Computed values

crystal  case  functional  remark  result
gaseous FeCpMe(CO)2  name: dicarbonyl(cyclopentadienyl)(methyl)iron  ωB97X-D3(BJ)  -  shortest distance from the central iron atom to a ligand carbon atom 1.767 Å; longest centre–ligand distance r$_{max}$(Fe–C) 2.107 Å; min ∠C-Fe-C 86 degrees; max. bond angle C-Fe-C 95 degrees; smallest C–Fe–Cp(centroid) angle 122 degrees; largest C–Fe–cyclopentadienyl angle 127 degrees
gaseous Fe(C6H6)(C4H6)⁻  doublet, anion of: (benzene)(butadiene)iron  ωB97X-D3(BJ)  the ion is at best metastable  shortest distance from the central iron atom to a ligand carbon atom 2.002 Å; longest centre–ligand distance r$_{max}$(Fe–C) 2.844 Å; C4H6-Fe-C6H6 angle 165 degrees
gaseous Fe(CO)4(PF3)  name: tetracarbonyl(trifluorophosphine)iron  ωB97X-D3(BJ)  -  shortest distance from the central iron atom to a ligand carbon atom 1.806 Å; longest centre–ligand distance r$_{max}$(Fe–C) 1.811 Å; distance between the iron and phosphorus atoms 2.077 Å; min ∠C-Fe-C 89 degrees; max. bond angle C-Fe-C 179 degrees; smallest ∠(C–Fe–P) 90 degrees